First-principles data

GGA-PBEsol gives NaYOsH₆ [F-43m] (at p = 12 GPa) a wavenumber of the lowest-lying optical phonon at the Brillouin zone centre (negative if imaginary) of 196.4 cm-1, a one-third of the trace of the high-frequency dielectric tensor of 5.729, a long-wavelength refractive index n∞ averaged over polarisation directions of 2.394 and an extraordinary minus ordinary refractive index of 0.000. r2SCAN+D3(BJ) gives Ca₃PBr₃ [Pm-3m] a wavenumber of the lowest-lying optical phonon at the Brillouin zone centre (negative if imaginary) of 43.68 cm-1, a one-third of the trace of the high-frequency dielectric tensor of 4.505, a long-wavelength refractive index n∞ averaged over polarisation directions of 2.123 and an extraordinary minus ordinary refractive index of 0.000. optPBE-vdW predicts that BaMgIn₂ [Fm-3m] has a wavenumber of the lowest-lying optical phonon at the Brillouin zone centre (negative if imaginary) of 64.49 cm-1. GGA-PBEsol predicts that β-HgS [F-43m] (+2.4% shear strain between [110] and [001]) has a wavenumber of the lowest-lying optical phonon at the Brillouin zone centre (negative if imaginary) of 169.9 cm-1, a direction-averaged lattice contribution to the thermal conductivity at 300 K of 1.635 W/mK and a lattice thermal conductivity (κxx + κyy + κzz)/3 at 300 K with one isotope per element of 1.639 W/mK. MACE-MPA-0 (machine-learned potential) predicts that TaNbW₂Mo₈ [P-1] (under biaxial strain of +1.2% in the (100) plane) has a wavenumber of the lowest-lying optical phonon at the Brillouin zone centre (negative if imaginary) of 114.6 cm-1. PET-OMat-S (machine-learned potential) predicts that ZrPt [Pmma] (lattice parameters set to TiPt values) has a wavenumber of the lowest-lying optical phonon at the Brillouin zone centre (negative if imaginary) of 88.48 cm-1. HSE gives Pd₂Tl₃ [P-3m1] a wavenumber of the lowest-lying optical phonon at the Brillouin zone centre (negative if imaginary) of 58.98 cm-1. PET-OMat-S (machine-learned potential) gives CoPd₃ [I4/mmm] a wavenumber of the lowest-lying optical phonon at the Brillouin zone centre (negative if imaginary) of 132.6 cm-1. HSE predicts that RbCrF₆ [R-3] (under biaxial strain of -2.4% in the (0001) plane) has a wavenumber of the lowest-lying optical phonon at the Brillouin zone centre (negative if imaginary) of -233.2 cm-1. PET-OMAD-S (machine-learned potential) gives Al₃PAsSb [P3m1] a wavenumber of the lowest-lying optical phonon at the Brillouin zone centre (negative if imaginary) of 36.89 cm-1. r²SCAN predicts that BaRh₂Sn [R-3m] has a wavenumber of the lowest-lying optical phonon at the Brillouin zone centre (negative if imaginary) of 55.30 cm-1. r²SCAN gives WPt2Cu [P4/mmm] (-1.5% biaxial strain in the (100) plane) a wavenumber of the lowest-lying optical phonon at the Brillouin zone centre (negative if imaginary) of 102.8 cm-1. EAM (force field) predicts that Ta₆NiPt₃ [Amm2] (under biaxial strain of -0.75% in the (100) plane) has a wavenumber of the lowest-lying optical phonon at the Brillouin zone centre (negative if imaginary) of 38.97 cm-1. HISS+SOC gives Li₅Ni [P-62m] (lattice parameters set to Li₅Pd values) a wavenumber of the lowest-lying optical phonon at the Brillouin zone centre (negative if imaginary) of 96.35 cm-1. r²SCAN gives SrAg₄Sb₂ [R-3m] ([11-20] axis strained uniaxially by +1%) a wavenumber of the lowest-lying optical phonon at the Brillouin zone centre (negative if imaginary) of 38.70 cm-1. DFT-LDA predicts that TiMnRhGe [F-43m] (under biaxial strain of +0.8% in the (001) plane) has a wavenumber of the lowest-lying optical phonon at the Brillouin zone centre (negative if imaginary) of 214.9 cm-1.